r²SCAN ΔSCF on r²SCAN+rVV10 geometries run on pristine anatase TiO2(101), surface Ti atom (bonded to 5 O, and to S of the adsorbate; 0.8 Å below the adsorbate-free surface's top heavy atom) beside intact adsorbed thiophene, at a coverage of 0.86/nm² (remark: its lab check passed, but had no case like this; less sure, as electrons probably drifted into a level that the hole pulls down; less sure for a transition metal in a compound) finished: ΔBE(Ti 2p3/2) vs. the substrate peak = -0.14 eV, screening component of the substrate-referenced titanium 2p3/2 binding-energy shift = 0.12 eV